Simulation summary

formula	symmetry	functional	result
triclinic F2Hg7O6	P-1	r²SCAN+D4	density 10.03 g/cm³
monoclinic AsF6Na3	C2/m	DFT-r2SCAN	density 3.00 g/cm³; energy above competing phases 31 meV/atom; cohesive energy 3.80 eV/atom